Calculated properties

- Ru(0001), with a quarter layer of O in hcp hollows (2×2), Si atom (in Cl4Si2; bonded to 2 Cl and Si, and to O of the surface) of reacted Si2Cl6 (split into Cl4Si2 (on O and Ru) and 2 × Cl (on Ru)), coverage 0.99 per nm²: r²SCAN ΔSCF on r²SCAN+rVV10 geometries (remark: its lab check passed, but had no case like this; other products may be lower) Si 2p3/2 core-level binding energy relative to E_F (calibrated against one experimental peak) 101.40 eV
- gas-phase reaction Y(SiH3)3 → Y(SiH3)2 + SiH3: a collision-limit estimate on PBE0-D3(BJ) (remark: not checked against measurements) upper limit of log10 k∞ (k∞ in s⁻¹) at 200 °C -8.7, upper limit of log10 k∞ (k∞ in s⁻¹) at 300 °C -4.3, upper limit of log10 k∞ (k∞ in s⁻¹) at 400 °C -1.2
- cubic strontium titanate (space group Pm-3m), Mo_Ti center: DD-RSH-CAM (remark: a charge may not be stable; a further charge may be stable) lowest stable charge state -1 e
- shorted capacitor of monoclinic (P21/c) Hf0.5Zr0.5O2 (001) between Ti-ended TiN(111) electrodes, 8 cation planes thick, ordered alloy, clamped to the polar phase's lattice, twofold axis a along the polar phase's long axis, rock-salt TiN strained to fit the film, abrupt single-domain model: r²SCAN+rVV10 (remark: not checked against measurements) electric field across the film thickness (magnitude) 0.2 MV/cm
- clean (111) face of In2O3 in the bixbyite structure, etch step CH3F(g) → CH3 (on 1 O) + F (on 2 In) (CH3F breaking its C-F bond), cell area 1.78 nm²: r²SCAN+rVV10 pre-reaction highest occupied energy level of the slab with respect to vacuum -6.52 eV, slab LUMO energy vs. vacuum before the reaction step -5.13 eV, μ_⊥(TS) − μ_⊥(initial surface) per cell, positive toward the vacuum 0.39 e Å
- gaseous RhOBr⁻, quartet, anion of: bromooxorhodium: PBE0-D3(BJ)//ωB97X-D3(BJ) (remark: the doublet is spin-contaminated, so the true gap may differ much) relative electronic energy of the doublet state (quartet = 0) 0.27 eV
- tetragonal lanthanum platinum borocarbide (space group I4/mmm), geometry optimized at the r²SCAN level: LAK ballistic conductance per unit area across the (001) plane 0.615 ×10¹⁵ S/m², ballistic conductance per unit area across the (100) plane 0.526 ×10¹⁵ S/m², ballistic conductance per unit area across the (110) plane 0.547 ×10¹⁵ S/m², ballistic conductance per unit area across the (101) plane 0.547 ×10¹⁵ S/m², ballistic conductance per unit area across the (111) plane 0.561 ×10¹⁵ S/m²
- gas-phase reaction Y(OEt)3 → Y(OH)(OEt)2 + C2H4: ωB97M-V//PBE0-D3(BJ) (remark: not checked against measurements) ΔH^‡(298 K), single step 276.6 kJ/mol, activation Gibbs energy ΔG‡ at 298 K and 1 bar for a single step 276 kJ/mol, activation Gibbs energy ΔG‡ at 500 K and 1 bar for a single step 276 kJ/mol, activation Gibbs energy ΔG‡ at 700 K and 1 bar for a single step 275 kJ/mol
- cerium-doped Hf0.5Zr0.5O2 in the polar Pca2_1 phase, Ce on 6.25% of cation sites, (001) epitaxial film, biaxial strain of -3%, alloy modelled by one Hf15Zr15Ce2O64 SQS, spatially uniform switching by oxygen transit through the metal planes, via Pbcm: DFT-PBEsol (remark: the same calculation in r2SCAN+rVV10 missed its lab check; real films switch at far lower fields) intrinsic coercive field from the maximum slope of the switching path, forward 22.9 MV/cm, backward-switching intrinsic E_c, from the steepest gradient of the energy–polarization path 17.7 MV/cm
- surface-hydroxylated α-Al2O3(0001) with bridge-bonded OH at an areal density of 15.3 nm⁻², band of the bend of OH bonded to two Al and Hf (the higher in wavenumber of 2 such; 2 modes per cell) at the reacting site after the step O-H* + HfCl4 → O-HfCl3* + HCl, 1.4 nm² surface cell: rev-vdW-DF2 (remark: not checked against measurements; the product may have lower forms) infrared intensity per cell for polarization perpendicular to the surface 95 km/mol
- the gas-phase reaction Te(OEt)2 + H2O → Te(OH)(OEt) + EtOH: transition-state theory on CCSD(T)//PBE0-D3(BJ) (remark: not checked against measurements; the barrier from the reactants' complex may be much higher) decadic logarithm of the rate per molecule (s⁻¹) at T = 200 °C with 100 Pa of the co-reactant -4.7, decadic logarithm of the rate per molecule (s⁻¹) at T = 300 °C with 100 Pa of the co-reactant -3.5, decadic logarithm of the rate per molecule (s⁻¹) at T = 400 °C with 100 Pa of the co-reactant -2.6
- formation of Mo(O)2Cl(OH) and Mo(O)2(OH)2 from HCl and Mo(O)2(OH)(OMo(O)2(OH)) in an aqueous medium, 1 M in pure H2O, no dissociation, no explicit solvent waters: ωB97M-V/C-PCM//B3LYP-D4 (remark: checked against only a few measurements) Gibbs free energy change for the reaction at 25 °C -15.2 kJ/mol
- cubic PdBe5 (space group F-43m), geometry optimized at the r²SCAN level: DFT (r2SCAN) ballistic conductance per unit area across the (001) plane 0.314 ×10¹⁵ S/m², ballistic conductance per unit area across the (110) plane 0.304 ×10¹⁵ S/m², ballistic conductance per unit area across the (111) plane 0.303 ×10¹⁵ S/m²
- product-complex minimum on the gas-phase potential energy surface for the protolysis Ni(CH2CHCH2)2 + CH3OH → Ni(CH2CHCH2)(CH3O) + CH3CHCH2, spin singlet: ωB97X-D3(BJ) scissile Ni–C bond distance 2.12 Å, Ni-C Mayer bond order (bond broken by the reaction) 0.90, scissile H–O bond distance 2.48 Å, H-O Mayer bond order (bond broken by the reaction) 0.00, r_Ni–O (bond formed during the reaction) 1.82 Å, Ni-O MBO (bond formed on reaction) 0.73
- a-InZnO (In:Zn = 1:3), Zn atom (bonded to 4 O at 1.87 to 2.03 Å), defect-free, melt-quenched sample 3: LAK on r²SCAN geometries (remark: such values missed their lab check; a learned potential made the glass; the sign means little, as η is near 1) ⁶⁷Zn C_Q -25.3 MHz
- the aqueous cleavage of the Zr-N bond of Zr(OH)3-NH2 (a cluster model of the oxidised surface of a nitride of Zr) by water, 3 further explicit waters, in pure water, hydrolysis: LC-ωPBE-D3(BJ)/SMD//B3LYP-D4 (remark: this method missed its lab check; the metal has fewer neighbors than in many solids, so may react far more easily than its film; the metal may hold too few waters; ωB97M-V's barriers on metals are below measured ones) maximum Gibbs energy rise from the reactants or any minimum to a later transition state at 25 °C 48.6 kJ/mol, per-bond log10 TST rate (rate in s⁻¹) in water alone at T = 25 °C 4.3